First-principles data

| formula | symmetry | system | functional | remark | result |
|---|---|---|---|---|---|
| Al2Sn | Pnnm | - | PET-OMAD-S (machine-learned potential) | doubtful: it relaxed to a cell whose proportions differ from the given one's by over 8% | lowest Γ-point phonon frequency excluding acoustic modes (imaginary reported as negative) -36.94 cm⁻¹ |
| Mg3O4Zn | Cmmm | (001) in-plane biaxial strain of -3% | PBEsol+D3(BJ) | - | lowest Γ-point phonon frequency excluding acoustic modes (imaginary reported as negative) 191.0 cm⁻¹ |
| NbPtTi2 | Fm-3m | - | GGA-PBE | - | lowest Γ-point phonon frequency excluding acoustic modes (imaginary reported as negative) 159.4 cm⁻¹ |
| AuScSe2 | P3m1 | - | GGA-PBE | doubtful: it relaxed to a cell whose proportions differ from the given one's by over 8% | lowest Γ-point phonon frequency excluding acoustic modes (imaginary reported as negative) 59.09 cm⁻¹ |
| Mg4SeTe3 | P-4m2 | (100) in-plane biaxial strain of -0.75% | MACE-MPA-0 (machine-learned potential) | - | lowest Γ-point phonon frequency excluding acoustic modes (imaginary reported as negative) 43.58 cm⁻¹ |
| L12 AgCu3 | - | +2% biaxial (001) strain at constant perpendicular cell length | EAM (force field) | - | lowest Γ-point phonon frequency excluding acoustic modes (imaginary reported as negative) 113.4 cm⁻¹ |
| BaPtSi3 | I4mm | uniaxial strain ∥ [001]: -1% | PET-MAD-S 1.6 (machine-learned potential) | - | lowest Γ-point phonon frequency excluding acoustic modes (imaginary reported as negative) 115.7 cm⁻¹ |
| CdSSeSn | - | 2D sheet | GGA-PBEsol | - | lowest Γ-point phonon frequency excluding acoustic modes (imaginary reported as negative) 60.55 cm⁻¹ |
| cubic CaO3Zr | - | at 1.5 gigapascals | r²SCAN | - | lowest Γ-point phonon frequency excluding acoustic modes (imaginary reported as negative) -177.2 cm⁻¹ |
| GaNbCS | R3m | - | PET-OMat-S (machine-learned potential) | - | lowest Γ-point phonon frequency excluding acoustic modes (imaginary reported as negative) 119.9 cm⁻¹ |
| Ag3I2Na3O2 | P-4m2 | - | GGA-PBEsol | - | lowest Γ-point phonon frequency excluding acoustic modes (imaginary reported as negative) 46.72 cm⁻¹ |
| HgS5Zn4 | R3m | - | PET-MAD-S 1.6 (machine-learned potential) | - | lowest Γ-point phonon frequency excluding acoustic modes (imaginary reported as negative) 24.95 cm⁻¹ |
| Cu2LiNaSe2 | P4mm | uniaxial strain ∥ [001]: -3% | GGA-PBEsol | - | lowest Γ-point phonon frequency excluding acoustic modes (imaginary reported as negative) 59.57 cm⁻¹ |
| S2Ta | R-3m | - | PBE+D3(BJ) | - | lowest Γ-point phonon frequency excluding acoustic modes (imaginary reported as negative) 225.2 cm⁻¹ |
| LiScO2 | I41/amd | - | GGA-PBEsol | - | lowest Γ-point phonon frequency excluding acoustic modes (imaginary reported as negative) 148.1 cm⁻¹; mean high-frequency relative permittivity 4.319; orientationally averaged refractive index in the long-wavelength limit 2.078; signed birefringence (nε − nω) -0.019 |
| Hf3O8Zr | P2/m | - | SevenNet-0 (machine-learned potential) | - | lowest Γ-point phonon frequency excluding acoustic modes (imaginary reported as negative) 72.24 cm⁻¹ |
| Ag3YBr6 | Fm-3m | - | MACE-MPA-0 (machine-learned potential) | - | lowest Γ-point phonon frequency excluding acoustic modes (imaginary reported as negative) -74.23 cm⁻¹ |
| L12 NiPt3 | Pm-3m | - | r²SCAN | - | lowest Γ-point phonon frequency excluding acoustic modes (imaginary reported as negative) 116.5 cm⁻¹ |
| AgPt7 | Fm-3m | - | GFN1-xTB (tight binding) | - | lowest Γ-point phonon frequency excluding acoustic modes (imaginary reported as negative) 81.20 cm⁻¹ |
| GaInLa2O6 | P4/mmm | - | MACE-MPA-0 (machine-learned potential) | - | lowest Γ-point phonon frequency excluding acoustic modes (imaginary reported as negative) -156.6 cm⁻¹ |
| Zn3S2Se | Imm2 | -2% biaxial strain in the (010) plane | GGA-PBEsol | - | lowest Γ-point phonon frequency excluding acoustic modes (imaginary reported as negative) 72.57 cm⁻¹; mean high-frequency relative permittivity 6.489; orientationally averaged refractive index in the long-wavelength limit 2.547 |
| InN2Y | Cmmm | - | GGA-PBEsol | - | lowest Γ-point phonon frequency excluding acoustic modes (imaginary reported as negative) 103.8 cm⁻¹ |
| Al2PAs | R3m | +2.4% biaxial strain in the (0001) plane | GGA-PBEsol | - | lowest Γ-point phonon frequency excluding acoustic modes (imaginary reported as negative) 87.53 cm⁻¹; mean high-frequency relative permittivity 9.076 |
| AlInN2 | P-6m2 | - | DFT-LDA | - | lowest Γ-point phonon frequency excluding acoustic modes (imaginary reported as negative) -333.1 cm⁻¹; mean high-frequency relative permittivity 6.195 |